We ran r2SCAN on La4RhPt3 (space group Pmm2) and found that its zz component of the Rh electric-field-gradient tensor in its principal axis system is -3.90 ×10²¹ V/m² and its EFG asymmetry parameter η at the Rh site is 0.01.
When Zr6RhAl2 (space group No. 189) is calculated with r2SCAN, the zz component of the Rh electric-field-gradient tensor in its principal axis system is 18.0 ×10²¹ V/m², the EFG asymmetry parameter η at the Rh site is 0.00, the zz component of the Al electric-field-gradient tensor in its principal axis system is 3.23 ×10²¹ V/m², the EFG asymmetry parameter η at the Al site is 0.00, the magnitude of C_Q(Al) is 11.5 MHz and the highest zero-field quadrupole resonance frequency of the Al nuclei is 3.44 MHz.
When LaCuNb2O7Br (space group No. 123) is calculated with r²SCAN+U, the zz component of the La electric-field-gradient tensor in its principal axis system is 3.06 ×10²¹ V/m², the EFG asymmetry parameter η at the La site is 0.00, the magnitude of C_Q(La) is 15.3 MHz, the highest zero-field quadrupole resonance frequency of the La nuclei is 3.27 MHz, the zz component of the Cu electric-field-gradient tensor in its principal axis system is 11.5 ×10²¹ V/m² and the EFG asymmetry parameter η at the Cu site is 0.04.
We ran r2SCAN on MgRh5Zn6 (space group No. 71) and found that its zz component of the Mg electric-field-gradient tensor in its principal axis system is 0.95 ×10²¹ V/m², its EFG asymmetry parameter η at the Mg site is 0.69, its magnitude of C_Q(Mg) is 4.56 MHz and its highest zero-field quadrupole resonance frequency of the Mg nuclei is 1.27 MHz.
We ran r²SCAN+U on Cu2Pd3O8 (space group No. 12) and found that its zz component of the Cu electric-field-gradient tensor in its principal axis system is -22.5 ×10²¹ V/m², its EFG asymmetry parameter η at the Cu site is 0.06, its magnitude of C_Q(Cu) is 120 MHz and its highest zero-field quadrupole resonance frequency of the Cu nuclei is 59.9 MHz.
When Tl2GaCrO6 (space group No. 12) is calculated with r2SCAN, the zz component of the Cr electric-field-gradient tensor in its principal axis system is 1.87 ×10²¹ V/m², the EFG asymmetry parameter η at the Cr site is 0.29, the magnitude of C_Q(Cr) is 6.77 MHz and the highest zero-field quadrupole resonance frequency of the Cr nuclei is 3.43 MHz.
When CrNi5Rh6 (space group Cmmm) is calculated with r2SCAN, the zz component of the Cr electric-field-gradient tensor in its principal axis system is -1.96 ×10²¹ V/m², the EFG asymmetry parameter η at the Cr site is 0.18, the magnitude of C_Q(Cr) is 7.11 MHz and the highest zero-field quadrupole resonance frequency of the Cr nuclei is 3.58 MHz.
We ran r2SCAN on NbBe12 (space group I4/mmm) and found that its zz component of the Nb electric-field-gradient tensor in its principal axis system is -1.65 ×10²¹ V/m², its EFG asymmetry parameter η at the Nb site is 0.00, its magnitude of C_Q(Nb) is 12.7 MHz and its highest zero-field quadrupole resonance frequency of the Nb nuclei is 2.12 MHz.